Calculated properties

Si–N hydrolysis at SiF$_2$-NH in cyclic SiF$_2$NH(SiH$_2$NH)$_2$ (silicon nitride cluster model, aq, H$_3$PO$_4$-assisted), 3 further explicit waters, etchant at 1 mol/L, associative path; PBE0-D3(BJ)/SMD//B3LYP-D4 (remark: this method missed its lab check); ΔG(INT7) vs. separated reactants (adduct, 25 °C) 21.6 kJ mol⁻¹; Gibbs free energy of TS7 relative to separated reactants (Si–N cleavage, 25 °C) 28.0 kJ mol⁻¹; ΔG(separated reactants → product complex) at 25 °C -32.9 kJ mol⁻¹
elementary step HCOOH* → HCOO* + H* on EtCp-covered Ir(111) (1.9 EtCp nm⁻²), 1.61 nm² cell; RPBE//rev-vdW-DF2 (remark: it binds differently on the clean surface; the clean surface's cell may differ in width); ΔE$_a$,app (covered − clean), with gas-phase reference states 0.18 eV
amorphous ternary oxide containing indium and zinc in a mole ratio of 5 to 1, O atom (bonded to 3 In and 1 Zn; 3.07 Å from the defect) at interstitial H (charge -1; as H on metal; nearest metals In at 1.9 Å, In at 2.0 Å, In at 2.8 Å, Zn at 3.0 Å and In at 3.2 Å); HSE06 on r2SCAN geometries (remark: such values missed their lab check; a learned potential made the glass; usually not the lowest form at this charge; includes a lasting rearrangement of the glass); oxygen-17 quadrupolar coupling C_Q 4.24 MHz
fluorite CaF$_2$, vacancy–H defect pair (V$_\text{F}$–H$_\text{i}$), charge 0, Td symmetry, local vibrational mode: the only one, 3-fold degenerate; DFT (r2SCAN) (remark: the H fills the vacancy); harmonic frequency 956 cm-1; ω$_{harm}$ (reduced displacement set for functional comparison) 959 cm-1; harmonic wavenumber with deuterium substituted for the hydrogen atom of the defect 683 cm-1
zircon-type HfSiO$_4$, Y–Y defect pair (YHf–YHf), in its lowest form at each charge; hybrid DFT (HSE06) (remark: the supercell may bias an open shell's anisotropy; not checked against measurements); ΔE$_f$ (q = 0) at a hydrostatic volume change ΔV/V$_0$ = -1.5% 407 meV; ΔE$_f$ (q = 0) at a hydrostatic volume change ΔV/V$_0$ = +1.5% -404 meV; ΔE$_{form}$ (-2% biaxial strain, (001) plane, q = 0) 802 meV; ΔE$_{form}$ (+2% biaxial strain, (001) plane, q = 0) -728 meV; strain-induced shift in formation energy for the lowest-energy defect orientation, uniaxial stress along [100], -1% strain, q = 0 136 meV; strain-induced shift in formation energy for the lowest-energy defect orientation, uniaxial stress along [100], +1% strain, q = 0 -230 meV
In$_2$O$_3$ (cubic, Ia-3) with 4.17% S occupancy of the O sublattice (1.9×10²¹ cm⁻³), periodic array of neutral dopants, at the undoped r2SCAN lattice, no spin-orbit coupling; TASK on r2SCAN geometries (remark: not checked against measurements); doping-induced shift of the lowest VBM-derived level -0.152 eV; Bloch spectral weight of the lowest level of the split VBM 14 %; valence band edge shift due to doping (second split component from the bottom) -0.007 eV; spectral weight carried by the second-lowest component of the split valence band maximum 69 %; doping-induced energy shift of the 3rd-lowest sublevel of the split valence band edge 0.441 eV; third-lowest split VB-edge level spectral weight 10 %
GaN, Al–Be defect pair (Al$_\text{Ga}$–Be$_\text{i}$), charge +2, Cs symmetry, local vibrational mode: the 2nd highest of 10 found about its light atoms; DFT (r2SCAN) (remark: further local modes may be missing); harmonic frequency 826 cm-1
*Si$_3$H$_8$ + *I → *SiH$_3$SiH$_2$SiH$_2$ + *HI on tetragonal MoSi$_2$(112), Si-terminated, with 5.6 I/nm² preadsorbed, 1.24 nm² cell; rev-vdW-DF2 (remark: the barrier may be far too high, as the path may not begin at the reactant's lowest pose; the surface itself rearranges; the layer rearranges into a higher form than its reference, and a lower one may exist; the search may have missed a lower arrangement of the layer); r(Si···H) of the scissile bond in the transition structure 1.76 Å; length of the forming H-I bond in the transition state 1.98 Å; rigid-slab imaginary frequency at the first-order saddle point, given as a positive number 398 cm-1; net QTAIM charge on the adsorbate in the transition state -0.19 e; E$_{ZPE}$(TS) − E$_{ZPE}$(IS) -0.11 eV
β-Si3N4(0001) with 6.0 NH2 and 6.0 NH per nm², band of the Si-N stretch of NH2 bonded to Si (3 modes per cell) at the reacting site before the step N-H* + Mo(NtBu)2(NMe2)2 → N-Mo(NtBu)2(NMe2)* + HNMe2, 1.5 nm² cell; DFT (PBEsol) (remark: not checked against measurements; rough, from few k-points); infrared intensity per cell, sum of the two in-plane polarizations 320 km/mol
a-InGaZnO (In:Ga:Zn = 3:2:1), In atom (bonded to 5 O; 3.76 Å from the defect) at an O vacancy (charge +2; the missing O was bonded to 3 In and 1 Ga; nearest metals In at 2.3 Å, In at 2.4 Å, Ga at 2.4 Å, In at 2.5 Å and Ga at 3.7 Å); LAK on r2SCAN geometries (remark: such values missed their lab check, which had only other elements; a learned potential made the glass); ¹¹⁵In quadrupole coupling C_Q (eQV_zz/h) 230 MHz
bare Nb(110) facet, reaction WCl5 → WCl4* + Cl* (dissociative adsorption), 1.23 nm² cell; r2SCAN+rVV10 (remark: not checked against measurements); adsorption energy prior to reaction, negative for binding -7.97 eV
TiC/Zn$_{0.67}$Mg$_{0.33}$O/TiC stack in short circuit ((0001)-oriented wurtzite film, C-terminated (111) electrodes), 8 cation planes thick, ordered alloy with zigzag chains of the rarer cation, rock-salt TiC strained to fit the film, single domain; PBEsol on r2SCAN+rVV10 geometries (remark: the same calculation in r2SCAN+rVV10 missed its lab check; the electrode is strained by up to 6.1%; an electrode reconstructed; an interface reacted; a band edge may be pinned at the Fermi level; includes any change in the interface's bonding); n-type Schottky barrier for P away from the electrode relative to P toward it 1.08 eV
a-InGaZnO (In:Ga:Zn = 3:1:1), O atom (bonded to 1 In, 1 Ga and 2 Zn; 2.98 Å from the defect) at an O vacancy with one H 3.6 Å away (charge -1; as H on metal; the missing O was bonded to 3 In; the metals nearest to the vacant site are Ga at 1.7 Å, In at 1.7 Å, In at 2.3 Å, In at 3.1 Å and In at 3.1 Å); DFT (r2SCAN) (remark: not checked against measurements; a learned potential made the glass; it may ionize in a larger cell; metals trap two of the electrons, and in HSE06 such forms are almost never as stable as charge +1; without the cell's charged background, about 0.2 eV higher per unit of positive charge; with the core hole its sign may differ); O 1s BE shift (initial state only) vs. mean O BE of the defect-free film 0.26 eV; ΔE$_B$(O 1s, initial state) with respect to the same site in the defect-free cell 0.20 eV
cubic BN (F-43m) with C on 3.12% of the N sites (2.7×10²¹ cm⁻³), periodic array of neutral dopants, at the undoped r2SCAN lattice, site symmetry -43m, no spin-orbit coupling; HSE06 on r2SCAN geometries (remark: not checked against measurements; another form is close in energy, and other methods may prefer it); hole Fermi energy E$_v$ − E$_F$ of the undoped host at equal hole density in the rigid-band approximation 0.330 eV; Fermi-level DOS of the undoped crystal in the rigid-band approximation (RBA) at the same hole density p 1.2e+22 per eV per cm³
Os (P6$_3$/mmc, no. 194), tantalum on an osmium site at an I2-type (0001) stacking fault; DFT (r2SCAN) (remark: this method missed its lab check); Δγ per 1% of sites (dilute random solution estimate) -13.3 mJ/m²
gaseous AlMe(SH), name: methyl(sulfanyl)aluminium; binary-encounter-Bethe (BEB) theory on G0W0 levels//ωB97X-D3(BJ) (remark: not checked against measurements); total electron impact ionisation cross-section at 50 eV 11.2 Å²; total electron impact ionisation cross-section at 70 eV 11.2 Å²; total electron impact ionisation cross-section at 100 eV 10.3 Å²; total electron impact ionisation cross-section at 200 eV 7.63 Å²; total electron impact ionisation cross-section at 500 eV 4.23 Å²; total electron impact ionisation cross-section at 1000 eV 2.50 Å²